Computed values

With r2SCAN meta-GGA, we obtain for trigonal Hf₂CoCuGe₂ (space group P3m1) a DOS(EF) of 0.11 per eV per atom. Calculations on YPt2Ge2 (space group P4/nmm) with r2SCAN meta-GGA yield a DOS(EF) of 0.50 per eV per atom. With r2SCAN meta-GGA, we obtain for tetragonal VMn₂Ga₅ (space group I4/mmm) a DOS(EF) of 0.41 per eV per atom. Calculations on orthorhombic ScZr₃Al₂ (space group Pnma) with r2SCAN meta-GGA yield a DOS(EF) of 0.71 per eV per atom. With r2SCAN+rVV10, we obtain for Bi3Te2S (space group P-3m1) a DOS(EF) of 0.025 per eV per atom. Calculations on cubic HfZr₃BN₃ (space group Pm3̄m) with r2SCAN meta-GGA yield a DOS(EF) of 0.29 per eV per atom. With r2SCAN meta-GGA, we obtain for tetragonal GdPaRu₂ (space group P4/mmm) a DOS(EF) of 0.73 per eV per atom. Calculations on tetragonal Sc₂HfGa₉ (space group P4/mmm) with r2SCAN meta-GGA yield a DOS(EF) of 0.36 per eV per atom. Calculations on tetragonal NbFePt₆ (space group P4/mmm) with r2SCAN meta-GGA yield a DOS(EF) of 0.49 per eV per atom. With r2SCAN meta-GGA, we obtain for Y3Ge2 (space group P4/mbm) a DOS(EF) of 0.55 per eV per atom. Calculations on tetragonal Ba₂RhAuGe (space group P4/nmm) with r2SCAN meta-GGA yield a DOS(EF) of 0.73 per eV per atom. Calculations on hexagonal Mo₅N₆ (space group P6₃/mcm) with r2SCAN meta-GGA yield a DOS(EF) of 0.083 per eV per atom. With r2SCAN meta-GGA, we obtain for hexagonal ScAg₃Zn₂ (space group P6₃/mmc) a DOS(EF) of 0.47 per eV per atom. With r2SCAN meta-GGA, we obtain for La2RhIrGe4 (space group Amm2) a DOS(EF) of 0.45 per eV per atom. Calculations on orthorhombic TiSbS₃ (space group Pnma) with r2SCAN+rVV10 yield a DOS(EF) of 0.19 per eV per atom. With r2SCAN meta-GGA, we obtain for tetragonal Rh₄Zn₃Ga (space group I4/mmm) a DOS(EF) of 0.37 per eV per atom. Calculations on monoclinic Ag₃Bi₂SnTe₆ (space group C2/m) with r2SCAN+rVV10 yield a DOS(EF) of 0.18 per eV per atom. With r2SCAN meta-GGA, we obtain for tetragonal CaHf₂Rh₃ (space group P4/mmm) a DOS(EF) of 0.51 per eV per atom. Calculations on monoclinic Hf₂ZrPd₄As₄ (space group Pm) with r2SCAN meta-GGA yield a DOS(EF) of 0.091 per eV per atom. With r2SCAN meta-GGA, we obtain for orthorhombic Pd₃Ag₁₃ (space group Amm2) a DOS(EF) of 0.27 per eV per atom. Calculations on cubic TaRu₂Zn (space group Fm3̄m) with r2SCAN meta-GGA yield a DOS(EF) of 0.83 per eV per atom. With r2SCAN meta-GGA, we obtain for V2Co9Pd (space group P4/mmm) a DOS(EF) of 0.88 per eV per atom. Calculations on cubic HgTl (space group Pm3̄m) with r2SCAN meta-GGA yield a DOS(EF) of 0.53 per eV per atom. With r2SCAN meta-GGA, we obtain for monoclinic Zr₂TiNiPd₃As₄ (space group Pm) a DOS(EF) of 0.18 per eV per atom. Calculations on monoclinic Sb₃TeSe₆ (space group P2₁/m) with r2SCAN+rVV10 yield a DOS(EF) of 0.085 per eV per atom. With r2SCAN meta-GGA, we obtain for tetragonal V₂FePt₉ (space group P4/mmm) a DOS(EF) of 0.71 per eV per atom. With r2SCAN+rVV10, we obtain for monoclinic Y₄GeSbSe₂ (space group P2/m) a DOS(EF) of 0.23 per eV per atom. Calculations on ScPd6In5 (space group Cmmm) with r2SCAN meta-GGA yield a DOS(EF) of 0.33 per eV per atom. Calculations on monoclinic NiPd₃Ge₄ (space group Pm) with r2SCAN meta-GGA yield a DOS(EF) of 0.28 per eV per atom. Calculations on triclinic Ag₂CrCl₆ (space group P1̄) with r2SCAN+U+rVV10 yield a DOS(EF) of 0.28 per eV per atom. With r2SCAN meta-GGA, we obtain for tetragonal Fe₅AlSi₄ (space group P4/mmm) a DOS(EF) of 0.19 per eV per atom. With r2SCAN meta-GGA, we obtain for hexagonal Ru₆PdP₄ (space group P6̄m2) a DOS(EF) of 0.65 per eV per atom.